Computed values

## gaseous TeI2, name: tellurium diiodide
binary-encounter-Bethe (BEB) theory on Hartree-Fock orbitals with an ωB97M-V threshold results
remark: not checked against measurements
total electron-impact ionization cross section at 10 eV: 0.596 Å²
total electron-impact ionization cross section at 12 eV: 2.09 Å²
total electron-impact ionization cross section at 15 eV: 5.30 Å²
total electron-impact ionization cross section at 20 eV: 9.32 Å²
total electron-impact ionization cross section at 30 eV: 13.5 Å²
total electron-impact ionization cross section at 50 eV: 15.6 Å²

## reaction SiI* → I* + Si* on Si-terminated C49-TiSi2(021) (axes a < c < b)
harmonic transition-state theory on rev-vdW-DF2 results
remark: this method missed its lab check on barriers; the barrier may be too low, as DFT didn't follow the whole path
log10 of the forward rate constant in s⁻¹ (200 °C): 8.1
log10 of the forward rate constant in s⁻¹ (300 °C): 8.8
log10 of the forward rate constant in s⁻¹ (400 °C): 9.4
log10 of the backward rate constant in s⁻¹ (300 °C, per site at unit coverages): 6.0

## clean, stepped (001) surface of silicon (2×1, SB steps, rebonded edge), reaction SiHCl3(g) → SiCl3* + H* (dissociative adsorption) at two neighbouring rebonded atoms at a step's foot (bare Si and bare Si), lateral cell area of 4.73 nm²
r2SCAN+rVV10 results
remark: a structure isn't fully relaxed; the steps were kept buckled, though a level form with spins is lower in some methods
Si-Si distance at the transition state (a bond that the reaction forms): 2.97 Å
H-Si distance at the transition state (a bond that the reaction forms): 2.20 Å
Si-H distance at the transition state (a bond that the reaction breaks): 1.54 Å
lower bound on the transition state's imaginary frequency: 167 cm-1

## the gas-phase reaction Al(CH3O)(CH3)2 → Al(CH3O)(CH3) + CH3
r2SCAN+rVV10//PBE0-D3(BJ) results
remark: not checked against measurements
reaction enthalpy at 298 K: 319.8 kJ/mol

## hexagonal TaSi2 (space group P6_222, hexagonal), Si self-interstitial (Si_i)
RPBE + defect scattering theory results
remark: not checked against measurements
residual resistivity in the dilute limit (averaged over directions): 50.2 μΩ cm per at.%

## gas-phase reaction [Mg(SMe)2]2 → 2 Mg(SMe)2
ωB97M(2)//PBE0-D3(BJ) results
remark: not checked against measurements
dissociation enthalpy at 298 K: 209.2 kJ/mol

## gaseous niobium pentafluoride (NbF5), F atom (bonded to Nb; F-Nb 1.84 Å; one of 3 alike), isolated molecule
r2SCAN on r2SCAN+rVV10 geometries results
Bader charge of F (ground state): -0.60 e
Bader charge of F (with the core hole, counting its charge): 0.08 e

## bare NiSi(010), in the setting Pnma, whose b is the shortest axis, C atom (bonded to H and 2 C, and to Ni of the surface; one of 2 alike) of intact adsorbed aniline, coverage 0.89 per nm²
RPBE ΔSCF on r2SCAN+rVV10 geometries results
remark: not checked against measurements; the thin slab distorts; the surface is metastable, as it has a lower form
core-level C 1s binding-energy shift (relative to C bonded to H and 2 C in gaseous aniline, 1.39 and 1.39 Å from its heavy neighbours, after adding the adsorbate-free surface's work function): -0.64 eV

## gas-phase reaction InH2(OiPr) → InH2 + OiPr
a collision-limit estimate on CCSD(T)//PBE0-D3(BJ) results
remark: not checked against measurements
log10 of an upper bound on the high-pressure rate constant in s⁻¹ (200 °C): -19.6
log10 of an upper bound on the high-pressure rate constant in s⁻¹ (300 °C): -13.0
log10 of an upper bound on the high-pressure rate constant in s⁻¹ (400 °C): -8.4

## amorphous phase of Al2O3, one Ne atom, most stable site in a single supercell, center 2.51 Å from the nearest unperturbed host atom, shortest guest–host distance d(Ne–O) = 2.57 Å
rev-vdW-DF2 on r2SCAN+rVV10 geometries results
remark: not checked against measurements; a learned potential made the glass
solution energy (from the free gas, negative if bound): 0.38 eV

## the aqueous equilibrium [Sb(H2PO4)(OH)2(H2O)2] ⇌ [Sb(HPO4)(OH)2(H2O)]⁻ + H2O + H⁺, ligand, in any protonation state: phosphate
r2SCAN-D4/SMD//B3LYP-D4 with no outer waters and a literature proton hydration energy results
remark: the same calculation in ωB97M-V/SMD missed its lab check; the method's mean absolute error on like measurements is 4.0 log units
pKa at 25 °C: 3.9

## H2O precursor or reactant on an unpassivated β-Si3N4(0001) surface, associative (non-dissociative) adsorption at 0.67 nm⁻²
r2SCAN+rVV10 results
remark: not checked against measurements; the search probably missed a loosely bound state; the surface is metastable, as it has a lower form; at best metastable, as a reacted form is lower in r2SCAN+rVV10
adsorption energy (negative if bound): 1.15 eV

## wurtzite AlN (space group P63mc), Ta on Al's site, charge +2, atom: Al with 4 N at 1.85 to 1.96 Å, 3.1 Å from the defect
HSE06 ΔSCF on r2SCAN geometries results
remark: such values missed their lab check, which had only other elements
core-level Al 2p binding-energy shift (relative to the perfect crystal): 1.14 eV

## elementary step W(CH3)Cl4* + H* → WCl4* + CH4* on W(110)
RPBE//rev-vdW-DF2 results
remark: this method puts whole depositions too far uphill
reaction energy (each species adsorbed separately): -0.02 eV

## amorphous InGaZnO4 of low density (4.75 g/cm³), O atom (bonded to 2 In and 1 Ga; 3.33 Å from the defect) at interstitial H (charge -1; as a hydroxyl; nearest metals Ga at 2.6 Å, In at 2.9 Å, In at 3.0 Å, Ga at 3.8 Å and Zn at 3.8 Å)
LAK on r2SCAN geometries results
remark: such values missed their lab check; a learned potential made the glass; metals trap two of the electrons, and in HSE06 such forms are almost never as stable as charge +1
quadrupole coupling C_Q of ¹⁷O: 3.61 MHz

## clean TiN(100), bis(dimethylamino)dimethylsilane adsorbed, slab cell with a surface area of 1.16 nm²
rev-vdW-DF2//r2SCAN+rVV10 results
remark: not checked against measurements
molecular adsorption energy (negative if bound): -1.17 eV

## NH2 adsorbed on Ir(111) precovered with 1.2 (EtCp) per nm², 1.61 nm² cell
r2SCAN+rVV10//rev-vdW-DF2 results
remark: the same calculation in rev-vdW-DF2 missed its lab check on clean surfaces
formation energy (against NH3(g) and H2(g)): -0.37 eV

## the reaction cyclo[C(CHC)CHCHCHCH]* → cyclo[C(CC)CHCHCHCH]* + H* on Mo(110)
rev-vdW-DF2 results
C-H distance in the transition state (breaking bond): 1.52 Å
magnitude of the transition state's imaginary frequency (rigid slab): 1045 cm-1
net Bader charge on the adsorbate in the transition state: -1.92 e
zero-point correction to the forward barrier: -0.14 eV

## Ni-terminated δ-Ni2Si(100) with O substituted for one Ni atom 4.4 Å below the surface, O relaxes to an off-site position, axes chosen so that b < a < c
BEEF-vdW on rescaled rev-vdW-DF2 geometries results
remark: the same calculation in rev-vdW-DF2 missed its lab check on pure metals; the clean slab may be magnetic
substitution energy (O taken from gaseous H2O minus H2, Ni returned to ferromagnetic solid Ni): 2.71 eV

## SnH(OH)3(g) dissociating to SnH(OH)2(g) and OH(g)
B2GP-PLYP-D3(BJ)//ωB97X-D3(BJ) results
remark: not checked against measurements
bond dissociation energy at 0 K: 3.89 eV

## amorphous In-Ga-Zn oxide (In:Ga:Zn = 1:1:4), O atom (bonded to 3 In and 1 Zn at 1.92 to 2.21 Å), defect-free, quenched sample 2
r2SCAN with semicore states results
remark: such values missed their lab check; a learned potential made the glass
quadrupole coupling C_Q of ¹⁷O: 2.43 MHz

## amorphous HfO2 with 6.7×10¹⁴ OH/cm², tricarbonyl(2,3-dimethylbutadiene)ruthenium adsorbed, 1.19 nm² supercell, gas pressure 10 Pa
transition-state theory on r2SCAN+rVV10 results
remark: not checked against measurements; one patch of a glass that a learned potential made
log10 of the equilibrium fractional coverage by the intact molecule, ignoring reactions (250 °C): -4.8

## dried a-SiO2 with strained, exposed Si atoms and 1.4 free OH groups per nm², C atom (bonded to 2 H and 2 C; one of 2 alike) of intact adsorbed butanal, adsorbed at an areal density of 0.69/nm²
HSE06 ΔSCF on r2SCAN+rVV10 geometries results
remark: its lab check passed, but had no case like this; one small patch, and a learned potential made the glass; the surface is metastable, as it has a lower form; at best metastable, as a reacted form is lower
core-level C 1s binding energy (from the vacuum level of the adsorbate-free surface, calibrated to one measured line): 291.99 eV

## a free-standing (100) film of 6 cation layers cut from monoclinic (P21/c) ZrO2, with 1 NH3 taken up on each face per 28 Å² cell
r2SCAN on r2SCAN+rVV10 geometries results
remark: not checked against measurements; sensitive to the arrangement of H
magnitude of the difference between its faces' vacuum levels: 0.00 eV